First-principles data

1. ordered In0.8Al0.2Sb (No. 8): SevenNet-l3i5 (machine-learned potential) bulk modulus K 38 GPa
2. Mg2AgAu (No. 225): PET-MAD-S 1.6 (machine-learned potential) bulk modulus K 78 GPa
3. Ga2AlAs2Sb (No. 119): PBE bulk modulus K 58 GPa
4. Nb4P4Se3S (C2): PET-MAD-S 1.6 (machine-learned potential) bulk modulus K 122 GPa
5. Li2Pd2PtSN8 (C2/m): PET-MAD-S 1.6 (machine-learned potential) bulk modulus K 126 GPa
6. YAlSc4N6 (No. 8): PET-OMat-S (machine-learned potential) bulk modulus K 184 GPa
7. CdHg5S5Se (P3m1): PBEsol bulk modulus K 58 GPa
8. Cd3Hg3S3TeSe2 (No. 157): PBEsol bulk modulus K 53 GPa